Computed values

When neutral Br on the Pu site in PuBr3 (Cmcm) (calculated in a cell of 24 atoms) is calculated with PBEsol+U (remark: doubtful), the density of states within about 0.4 eV of the Fermi level is 0.637 states/eV per atom and the spin polarisation near the Fermi level is 19.72 %.